Calculated properties

amorphous In-Ga-Zn oxide (In:Ga:Zn = 1:3:6), Ga atom (neighbours O at 1.79, 1.79, 1.85 and 1.93 Å; nearest metal Zn at 2.84 Å), defect-free, quenched sample 2 by LAK ΔSCF on r2SCAN geometries (remark: not checked against measurements; a learned potential made the glass) => Ga 2p chemical shift in binding energy, referenced to the average of all Ga sites in the defect-free film 0.03 eV
gas-phase reaction C6H5NH2 + SiH(NH2)3 → H2 + Si(NH2)3(NHC6H5), second reactant: a molecular model of a hydride on nitride; surface modeled: silicon nitride by r2SCAN-D4//ωB97X-D3(BJ) (remark: not checked against measurements) => 298 K reaction enthalpy -71.0 kJ mol⁻¹
freestanding (100)-oriented brookite (Pbca) TiO2 film 6 cation layers thick, hkl for a 9.2 × 5.4 × 5.1 Å cell, surface substitution of 1 × (2 N for 3 O) per 28 Å² cell per side by one-shot HSE06 on r2SCAN+rVV10 orbitals and geometries (remark: not checked against measurements; one-shot gaps come out too wide in this compound; the k-mesh can miss a band edge) => bulk-referenced electron affinity (average of the two surfaces) 3.16 eV
aqueous half-reaction [SnCl3(OH)3]²⁻ + 2 H⁺ + 2 e⁻ ⇌ [SnCl3(OH)]²⁻ + 2 H2O by LC-ωPBE-D3(BJ)/SMD//B3LYP-D4 with no outer waters (remark: the same calculation in ωB97M-V/SMD missed its lab check; the method's mean absolute error on like measurements is 0.44 V) => standard potential E° vs. SHE 0.14 V
zinc-blende gallium(III) antimonide, Fe_Ga by r2SCAN+rVV10 (remark: this charge state isn't settled) => nearest-neighbor Fe-Sb distance (charge state 0) 2.59 Å, distance of the Fe atom from the lattice site, charge 0 0.09 Å
diamond-cubic germanium (Fd-3m), Pt_i by DD-RSH-CAM (remark: a lower state may be missing; a further charge may be stable; this method missed its lab check) => single stable charge state of the dopant 0.00 e
gas-phase EI fragmentation BH(NH2)2 + e⁻ → [B(NH2)2]⁺ + H + 2e⁻ by PBE0-D3(BJ)//ωB97X-D3(BJ) (remark: not checked against measurements) => thermochemical threshold at 0 K 10.26 eV
dipolar dissociation (DD) channel e⁻ + AlCl2(NCO) → Cl⁻ + [AlCl(NCO)]⁺ + e⁻ (gas phase) by PBE0-D3(BJ)//ωB97X-D3(BJ) (remark: not checked against measurements) => thermochemical threshold at 0 K 9.18 eV
Si3N4 (amorphous, with F and NH, rearranged), one impact of a neutral 25 eV Ar atom, incident along the normal, aimed at a point 0.1 Å from the middle of the widest gap between the top atoms, on a line that passes 0.24 Å from H 1.7 Å below the top and 0.37 Å from N 2.5 Å below the top, slab at 0 K, depths below the host's highest atom, negative above it by r2SCAN molecular dynamics (remark: the total energy wasn't well conserved; one trajectory, not a mean; a learned potential made the glass) => ΔPE at 264.9 fs 5.05 eV
AlMe2(OiPr) adsorbed on amorphous SiO2 with 4.1 OH per nm², coverage 0.69 per nm², reacted: split into AlC4H10O (on O) and CH3 (on Si), 1 Al-C bond opened by rev-vdW-DF2//r2SCAN+rVV10 (remark: the same calculation in r2SCAN+rVV10 missed its lab check; one small patch, and a learned potential made the glass; counts from the monomer, though the vapour can be largely dimers; the surface is metastable, as it has a lower form; other products may be lower) => E_ads for reactive adsorption from the gas phase (negative if exothermic) -2.12 eV
adsorbed Ru(CH3)F4 on Al-terminated RuAl(100) by rev-vdW-DF2 => minimum adsorbate–surface Ru–Al distance 2.72 Å, minimum adsorbate–surface F–Al distance 1.79 Å, Ru–C bond length in the adsorbate 2.06 Å, C–H bond length in the adsorbate 1.10 Å, Ru–F bond length in the adsorbate 2.13 Å
a-In-Ga-O (cation ratio In:Ga = 1:1), In atom (bonded to 6 O; 3.05 Å from the defect) at interstitial H (charge -1; as a hydroxyl; nearest metals Ga at 2.4 Å, Ga at 2.5 Å, Ga at 2.5 Å, Ga at 2.8 Å and In at 2.9 Å) by r2SCAN (remark: not checked against measurements; a learned potential made the glass; it may ionize in a larger cell; metals trap two of the electrons, and in HSE06 such forms are almost never as stable as charge +1; includes a lasting rearrangement of the glass; without the cell's charged background, about 0.2 eV higher per unit of positive charge; with the core hole its sign may differ) => initial-state In 1s binding energy relative to the average for indium in the defect-free film 0.04 eV, In 1s binding energy shift in the initial-state approximation, relative to the same atom without the defect -0.07 eV
wurtzite zinc monoxide, V_Zn, total magnetization (μB): 1 for q = -1, 0 for q = -2 by HSE06 (remark: such values missed their lab check) => emission FWHM at 0 K for electron capture in charge state -1 0.45 eV
an isolated pair of neutral Ge and Rb atoms, lowest electronic state found by scalar-relativistic r2SCAN => highest occupied molecular orbital energy at a separation of 0.3 Å -2.99 eV, highest occupied molecular orbital energy at a separation of 0.35 Å -3.57 eV, highest occupied molecular orbital energy at a separation of 0.4 Å -2.24 eV, highest occupied molecular orbital energy at a separation of 0.45 Å -2.33 eV, highest occupied molecular orbital energy at a separation of 0.5 Å -3.97 eV, highest occupied molecular orbital energy at a separation of 0.6 Å -3.84 eV
gas-phase reaction Ge(NH2)4 → Ge(NH2)3 + NH2 by a collision-limit estimate on ωB97M-V//PBE0-D3(BJ) (remark: not checked against measurements) => upper limit of log10 k∞ (k∞ in s⁻¹) at 200 °C -21.2, upper limit of log10 k∞ (k∞ in s⁻¹) at 300 °C -14.1, upper limit of log10 k∞ (k∞ in s⁻¹) at 400 °C -9.2
the gas-phase dissociative electron attachment e⁻ + CoF2(OH) → CoF(OH) + F⁻ by PBE0-D3(BJ)//ωB97X-D3(BJ) (remark: not checked against measurements) => thermochemical threshold at 0 K 0.00 eV